First-principles data

[DFT-r2SCAN] HfSc2CaS6 in R3, #146: static k value = 19.7
[DFT-r2SCAN] Al4Au3AgY2 in P-4m2, #115: superconducting transition temperature for μ* = 0.10 = 0.54 K, superconducting transition temperature for μ* = 0.16 = 0.00 K
[DFT-r2SCAN] Al7ScN8 in Cm, #8: hole Fröhlich coupling constant = 2.2, dimensionless Fröhlich coupling strength for conduction electrons = 0.69
[DFT-r2SCAN] CuRuTeO6 in C2/c, at 600 K: median mean free path (MFP) of heat-conducting phonons = 9.2 nm, median phonon group velocity (heat-carrying modes) = 3.1 km/s, median relaxation time of heat-carrying phonons = 2.6 ps
[r2SCAN+rVV10 and r2SCAN] C4H7KO6 in Cc: Fröhlich α (electrons) = 7.00, hole Fröhlich coupling constant = 15.0, mean longitudinal optical phonon energy = 55 meV
[DFT-r2SCAN] AlTiTaO6 in P42nm: minimum Al–O interatomic distance = 1.90 Å, minimum Ti–O interatomic distance = 1.94 Å, minimum Ta–O interatomic distance = 1.97 Å
[r2SCAN+U] Sr2Ni(BO3)2 in C2/m, at 600 K: frequency ω at which the normalized cumulative κL of 100 nm grains reaches 50% = 78 cm⁻¹, frequency ω at which the normalized cumulative κL of 100 nm grains reaches 90% = 282 cm⁻¹
[DFT-r2SCAN] MgPbF6 in R-3, #148, at a temperature of 300 K: lattice contribution to the thermal conductivity parallel to a = 4.2 W/m-K, κ_lat (b axis) = 4.2 W/m-K, lattice thermal conductivity along [001] = 6.1 W/m-K